Computed values

Crystal & Space group & Case & Functional & Remark & Result \\
\hline
one Ag dopant at a first-layer Ru lattice site of the Ru(10$\bar{1}$1) slab & - & - & rev-vdW-DF2 & - & signed vertical distance of Ag above the clean slab's top atoms 0.40 Å; off-center displacement of Ag 0.42 Å; Ag–Ru nearest-neighbour distance 2.72 Å; atoms-in-molecules (AIM) charge of silver -0.11 e; maximum host-atom displacement 0.10 Å \\
amorphous WO$_3$ network & - & one N2 molecule, one amorphous cell, at the diffusion path's bottleneck, nearest atom 3.27 Å from its center in the gas-free matrix, minimum penetrant–matrix distance N–O 3.15 Å & r2SCAN+rVV10 & a learned potential made the glass; its cells are open ones, with large voids; the gas only turns or shifts at the saddle; a lower path may be missing; the top is approximate, as no saddle converged & hop length 0.2 Å; maximum net displacement of a glass atom in the jump over the barrier 0.0 Å; barrier height of that single hop above the higher of its two minima, at coarser numerical settings 0.05 eV; migration energy E$_m$ for that individual jump from its deeper side, computed with coarser settings 0.05 eV \\
water attack on the Si-O bond of Si(OH)$_2$-O in the Si(OH)$_2$O(SiH$_2$O)$_2$ ring (cluster model for strained SiO$_2$), aided by H$_3$PO$_4$, in aqueous solution & - & extra explicit waters: 3, etchant: 1 M, mechanism: associative & LC-ωPBE-D3(BJ)/SMD//B3LYP-D4 & this method missed its lab check & ΔG(separated reactants → reactant complex) at 25 °C 17.3 kJ/mol; G(first intermediate, adduct) − G(separated reactants) at 25 °C 53.3 kJ/mol \\
tetragonal (P42/nmc) Hf0.5Zr0.5O2 with Al on 6.25% of the cation sites and P on 6.25% of the cation sites & - & stress-free, one quasi-random Hf14Zr14Al2P2O64 cell & DFT-LDA & the same calculation in r2SCAN+rVV10 missed its lab check; the tetragonal cell is distorted, and is tetragonal only on average & tr(ε^S)/3 (static, relative) 30.7; smallest principal static relative permittivity, strain-clamped 19.7; second-largest principal static permittivity at constant strain 30.9; largest principal low-frequency dielectric constant, clamped (fixed strain) 41.5 \\
MgO$_2$Zn & Pmc2$_1$ & Sb on the Zn site (Sb$_{Zn}$), ordered alloy & G0W0 from r2SCAN + r2SCAN relaxation energies & an unsure finite-size correction; the host's gap may be too narrow; not converged with the cell's size; not checked against measurements & charge-state transition level (+3/+1) referenced to the VBM 2.26 eV \\
HBr(ads) on bare β-phase Si$_3$N$_4$(10$\bar{1}$0) & - & coverage 0.76 per nm², reacted: split into Br (on Si) and H (on N), 1 Br-H bond opened & HSE06-D3//r2SCAN+rVV10 & not checked against measurements; other products may be lower & reactive chemisorption energy, gas-phase reference (negative = exothermic) -4.27 eV \\
near-interface C_O in an a-HfO$_2$/a-InGaZn$_4$O$_7$ stack & - & 3.7 Å from interface 1 on the amorphous InGaZn$_4$O$_7$ side & HSE06 hybrid DFT & one site in one model; a metastable level; the glass itself may hold the carrier; a nearby site is lower; a lower state of another sort isn't counted; includes a wider rearrangement of the stack; this method missed its lab check & (+6/+5) charge transition level above the VBM of amorphous InGaZn$_4$O$_7$ 2.17 eV \\
Ni3Si & Pm-3m & randomly placed Si vacancies, 5.8 per 100 lattice sites, or 23% of the Si sites, begun with parallel moments & DFT (PBEsol) & - & typical nearest-neighbour Si–Si separation 3.42 Å; typical distance d(Si–Ni) to the closest Ni atom 2.40 Å; typical nearest-neighbour Ni–Ni separation 2.42 Å \\
Zn4SeS3 & P-43m & Bi on Se's site, an ordered alloy & DD-RSH-CAM & spin-orbit coupling matters here, and is left out; this method missed its lab check & charge-state transition level (+2/+1) referenced to the VBM 0.71 eV; charge-state transition level (+2/+1) under the CBM 3.00 eV; charge-state transition level (+1/0) referenced to the VBM 1.39 eV; charge-state transition level (+1/0) under the CBM 2.32 eV; charge-state transition level (0/-1) referenced to the VBM 1.94 eV; charge-state transition level (0/-1) under the CBM 1.77 eV \\
H-covered Ag(111) at a coverage of 10.4 H atoms/nm², starting from the clean surface & - & 0.86 nm² slab cell & r2SCAN+rVV10 & from a provisional projection & average ICOHP between an added H atom in an fcc hollow and its 3 bonded Ag neighbors -1.22 eV; bond order (ICOBI) averaged over the bonds from added H in a face-centred cubic (fcc) hollow to its 3 Ag neighbours 0.17 \\
a single Ti adatom on Rh(111) under 1.5% of biaxial compression & - & - & r2SCAN+rVV10 & this method missed its lab check on metal adatoms; the slab's magnetism may be an artefact & ΔE$_{ads}$ from the free atom (negative = exothermic) -6.126 eV \\
uncoated RuAl(110) substrate & - & ordered monolayer of C6H6O (R-OH → RO* + ½ H2, R = phenyl), 3.19 molecules/nm², 2 per cell & optB88-vdW on rev-vdW-DF2 geometries & this kind of calculation missed its lab check; r2SCAN+rVV10's magnetism here may be an artefact; such changes were mostly too negative; noisy by about 0.05 eV; a ring has leant over, and binds through its carbons & work-function modification Δϕ due to the coating -1.23 eV \\
amorphous In-Ga oxide (In:Ga = 1:5) & - & O atom (neighbours Ga at 1.85 Å (which has 4 O), Ga at 1.90 Å (5 O), In at 2.10 Å (6 O); 2.37 Å from the defect) at an O vacancy (charge +2; the missing O was bonded to 1 In and 2 Ga; nearest metals In at 2.3 Å, Ga at 2.5 Å, Ga at 2.9 Å, Ga at 3.1 Å and Ga at 3.3 Å), 1 eV broadening, energy scale calibrated to ZnO's measured peak & LAK with a full core hole on r2SCAN geometries & such values missed their lab check; a learned potential made the glass; includes a lasting rearrangement of the glass & O K-edge XANES onset energy at σ = 0.25 Mb 532.01 eV; O K-edge XAS centroid (528–548 eV) 538.95 eV; position of the 1st of 5 absorption peaks at the O K edge 533.6 eV; O K-edge photoabsorption peak location (no. 2 of 5) 534.9 eV; hν at O K-edge XAS peak 3 of 5 537.5 eV; O K-edge XAS peak position (4th of 5 peaks) 539.6 eV \\
tetragonal (P42/nmc) Hf0.5Zr0.5O2 with Tm on 6.25% of the cation sites and compensating vacancies on 1.56% of the O sites & - & stress-free, one quasi-random Hf15Zr15Tm2O63 cell & r2SCAN+rVV10 & this method missed its lab check & energy relative to the polar o-phase (Pca2_1) 20.5 meV per formula unit \\
monoclinic O$_2$Zr & P2$_1$/c & H-Al pair (H$_{i}$–Al$_{Zr}$), charge -1, spin 1/2, about C1 symmetry, nucleus: Zr with 7 O at 2.03 to 2.31 Å, 3.92 Å from the atom with the most spin & r2SCAN on HSE06 geometries & this charge is never the stable one & net unpaired spin inside the atomic Voronoi polyhedron 0.036 electrons \\
elementary step Al(C$_2$H$_5$)$_3$I(ads) + Cu(ads) → Al(C$_2$H$_5$)$_2$I(ads) + Cu(C$_2$H$_5$)(ads) on θ-CuAl$_2$(101) (Al/Cu termination) & - & - & rev-vdW-DF2 & this method puts whole depositions too far uphill; a bond is so stretched that an adsorbate may be little more than its pieces & energy of reaction with all species adsorbed separately -0.54 eV \\
anatase O$_2$Ti & I4$_1$/amd & Ni on the Ti site (Ni$_{Ti}$), net magnetization 1 μB (q = +1), 0 μB (q = 0) & r2SCAN meta-GGA & the same atoms are lower as another defect; such energies were too low in their lab check & E$_{em}$ for electron capture at q = +1 (vertical, if radiative) 1.26 eV \\
gaseous BH3(NCMe) & - & name: (acetonitrile)trihydridoboron & binary-encounter-Bethe (BEB) theory on G0W0 levels//ωB97X-D3(BJ) & not checked against measurements & electron energy at the ionization cross section maximum 72 eV \\
HfO$_4$Zr & Pc & oxygen divacancy (V$_{O}$–V$_{O}$), on the O site with 2 Hf + 2 Zr neighbours at a mean 2.19 Å and the O site with 2 Hf + 2 Zr neighbours at a mean 2.19 Å, net spin 0 μB at charge 0 and 1 μB at charge -1, metastable configuration at charge 0 & HISS & one charge is never the lowest (negative U); such barriers missed their lab check, and real ones can be far lower & activation barrier for capture of an electron at charge 0, Marcus model 0.00 eV \\
Ca-doped zinc-blende ZnS (4.17% of cations replaced) & - & unstressed, disorder represented by a single Zn$_{46}$Ca$_2$S$_{48}$ quasirandom cell & HSE06 on r2SCAN+rVV10 geometries & not checked against measurements & highest occupied level relative to that of the wurtzite phase, aligned at the anions -0.01 eV; CBO with respect to the wurtzite phase (anion-aligned, positive if higher than in wurtzite) -0.08 eV \\
the gas-phase ion-pair formation e⁻ + MoO2H(iPr-amd) → Mo(O)H(iPr-amd)⁺ + O⁻ + e⁻ & - & iPr-amd: N,N'-diisopropylacetamidinato & r2SCAN-D4//ωB97X-D3(BJ) & not checked against measurements & thermodynamic threshold energy at 0 K 11.41 eV \\
Ta-for-Ni substitution at the Σ9 (221)[1$\bar{1}$0] STGB of CsCl-type NiAl & - & 1 solute atom per 0.74 nm² & RPBE & not checked against measurements; may depend strongly on the coverage; the cut leaves faces that lie above the crystal's plain ones & Rice-Wang ΔW$_{sep}$ per solute, most favorable free-surface site on either side of the fracture (< 0 embrittling) -0.60 eV \\
transition state of the gas-phase ligand exchange Mo(CH2CHCH2)Cp(CO)2 + SiH3N(CH3)2 → Mo(N(CH3)2)Cp(CO)2 + SiH3CH2CHCH2 & - & on the singlet potential energy surface & ωB97X-D3(BJ) & - & imaginary frequency magnitude 198 cm⁻¹; Hirshfeld partial charge summed over the first reactant's atoms 0.24 e \\
α-cristobalite SiO2(101) with 4.9 single silanols per nm² & - & reaction Sn-O-H* + Ti(OMe)4 → Sn-O-Ti(OMe)3* + MeOH (next cycle's ligand exchange; following O-H* + SnCl4 → O-SnCl3* + HCl and then O-SnCl3* + H2O → O-SnCl2(OH)* + HCl and then O-SnCl2(OH)* + H2O → O-SnCl(OH)2* + HCl and then O-SnCl(OH)2* + H2O → O-Sn(OH)3* + HCl; the grafted Sn is bonded to one O and one OH of the surface), 1.63 nm² cell & r2SCAN+rVV10 & not checked against measurements; the starting surface has a lower form & E$_{ads}$ before reaction (negative = bound) -2.10 eV; reaction energy ΔE at the best site sampled, with reactants and products at infinite separation -0.79 eV \\
shorted capacitor of wurtzite Al0.67Sc0.33N (0001) on Pt(111) and under Hf-ended HfN(111) & - & 8 cation planes thick, ordered alloy with zigzag chains of the rarer cation, fcc Pt and rock-salt HfN strained to fit the film, abrupt single-domain model, polarized away from the top interface, planes counted from the interface that the polarization points away from & r2SCAN+rVV10 & not checked against measurements & out-of-plane polar shift between the cation and anion sublattices at cation layer 7 0.54 Å; out-of-plane polar shift between the cation and anion sublattices at cation layer 8 0.59 Å \\
the gas-phase abstraction Sc(N(CH3)2)3 + OH → Sc(CH3NCH2)(N(CH3)2)2 + H2O & - & - & PW6B95-D3(BJ)//ωB97X-D3(BJ) & the same calculation in ωB97M-V missed its lab check on activation energies; the saddle lies below the separated products & ΔH‡(298 K) relative to separated reactants on the doublet surface -217.1 kJ/mol \\
bare Ta(110) & - & N atom (in C6H14NSi; bonded to 2 C and Si) of reacted SiH3(NiPr2) (split into C6H14NSi (on Ta) and 3 × H (on Ta)), coverage 0.81 per nm² & PBEsol ΔSCF on r2SCAN+rVV10 geometries & not checked against measurements; other products may be lower & N 1s CLS (reference: N bonded to 2 C and Si in SiH$_3$(NiPr$_2$) gas, WF of the adsorbate-free surface added) -1.22 eV \\
gas-phase dissociative electron attachment e⁻ + LaCl2(NHtBu) → LaCl(NHtBu)⁻ (rearranged) + Cl & - & - & PBE0-D3(BJ)//ωB97X-D3(BJ) & not checked against measurements & thermodynamic threshold energy at 0 K 4.47 eV \\
adsorbed Mg monomer at a type-B step (triangular microfacet) on Pd(111) & - & - & transition-state theory on RPBE with PBEsol's prefactor & the same calculation in r2SCAN+rVV10 missed its lab check on barriers; the slab's magnetism may be an artefact; only a scale, as the barrier is under 3 kT & single-path rate of terrace migration by hopping at 100 °C 2.4e+11 s⁻¹; single-path rate of terrace migration by hopping at 250 °C 4.9e+11 s⁻¹; single-path rate of terrace migration by hopping at 400 °C 7.3e+11 s⁻¹ \\
cubic CaF$_2$ & - & Ba on the Ca site (Ba$_{Ca}$) & r2SCAN meta-GGA & - & distance between Ba and its nearest neighbor F in the -1 charge state 2.53 Å; Δr(Ba) from the lattice site, q = -1 0.16 Å \\
C on O's site with added H near the interface of amorphous HfO2 on amorphous In3GaZn2O8 & - & 2.5 Å into the amorphous In3GaZn2O8 from interface 1 & HSE06 hybrid DFT & one site in one model; a metastable level; the glass itself may hold the carrier; the passivant doesn't stay bonded at the defect; includes a wider rearrangement of the stack; its depth differs with its charge; this method missed its lab check & (+4/+3) charge transition level above the VBM of amorphous In$_3$GaZn$_2$O$_8$ 1.86 eV \\
monoclinic HfO2 & P21/c & C on O's site next to Sn on Hf's site, charge -1, spin 1/2, on the O site with 4 Hf at a mean 2.20 Å, about C1 symmetry, nucleus: O with 4 Hf at 2.14 to 2.23 Å, 2.73 Å from the atom with the most spin & HSE06 hybrid DFT & this charge is never the stable one & net p-electron spin within the atom's projector augmented-wave sphere 0.017 electrons \\